With rev-vdW-DF2//r2SCAN+rVV10, we obtain for a neutral Mg atom on Ga's site in clean GaN(10-10) with its in-plane lattice constants changed by +3.0% (1.40 nm² slab cell) (remark: r2SCAN+rVV10 missed its lab check; a carrier lies partly on the slab's underside; its electronic state is in doubt; may include the trapping of the dopant's carrier) a segregation energy from the 6th layer to the outermost layer, negative when segregation is favoured of -0.71 eV, a subsurface segregation energy from layer 6 to layer 2, negative if favored of 0.18 eV, an E(layer 3) − E(layer 6) of -0.35 eV and a segregation energy from the sixth to the fourth atomic layer, negative if favourable of 0.04 eV.